Q: What does RPBE give for ReCoB in Pnma (remark: not checked against measurements; the lattice has imaginary phonons at 295 K in one or more functionals)?
A: The G/A (ballistic) across (111) is 0.618 ×10¹⁵ S/m² and the orientation-averaged ballistic conductance per unit area is 0.524 ×10¹⁵ S/m².

Q: What does LAK give for Sc3OsC4 in Immm (remark: not checked against measurements; the lattice has imaginary phonons at 295 K in one or more functionals)?
A: The G/A (ballistic) across (001) is 0.156 ×10¹⁵ S/m², the G/A (ballistic) across (100) is 0.293 ×10¹⁵ S/m², the G/A (ballistic) across (010) is 0.652 ×10¹⁵ S/m², the G/A (ballistic) across (110) is 0.454 ×10¹⁵ S/m², the G/A (ballistic) across (101) is 0.287 ×10¹⁵ S/m² and the G/A (ballistic) across (011) is 0.617 ×10¹⁵ S/m².

Task: estimate the HSE06 hybrid DFT result for Ni2AuSn4 in R-3m (remark: not checked against measurements).
Answer: G/A (ballistic) across (0001) 0.434 ×10¹⁵ S/m², G/A (ballistic) across (10-10) 0.687 ×10¹⁵ S/m², G/A (ballistic) across (11-20) 0.663 ×10¹⁵ S/m², G/A (ballistic) across (10-11) 0.686 ×10¹⁵ S/m² and orientation-averaged ballistic conductance per unit area 0.592 ×10¹⁵ S/m²

Task: estimate the r2SCAN meta-GGA result for LuPdGe in Imm2 (r2SCAN structure, axes a < c < b).
Answer: G/A (ballistic) across (001) 0.218 ×10¹⁵ S/m², G/A (ballistic) across (100) 0.413 ×10¹⁵ S/m², G/A (ballistic) across (010) 0.208 ×10¹⁵ S/m², G/A (ballistic) across (110) 0.408 ×10¹⁵ S/m², G/A (ballistic) across (101) 0.376 ×10¹⁵ S/m² and G/A (ballistic) across (011) 0.218 ×10¹⁵ S/m²

Q: What does LAK give for HfOsGe in P-62m (remark: not checked against measurements; the lattice has imaginary phonons at 295 K in one or more functionals)?
A: The G/A (ballistic) across (0001) is 0.752 ×10¹⁵ S/m², the G/A (ballistic) across (10-10) is 0.232 ×10¹⁵ S/m², the G/A (ballistic) across (11-20) is 0.232 ×10¹⁵ S/m², the G/A (ballistic) across (10-11) is 0.655 ×10¹⁵ S/m² and the orientation-averaged ballistic conductance per unit area is 0.467 ×10¹⁵ S/m².

Q: What does DFT (PBEsol) give for Pd3Be in Cmcm (remark: not checked against measurements)?
A: The G/A (ballistic) across (111) is 0.721 ×10¹⁵ S/m² and the orientation-averaged ballistic conductance per unit area is 0.633 ×10¹⁵ S/m².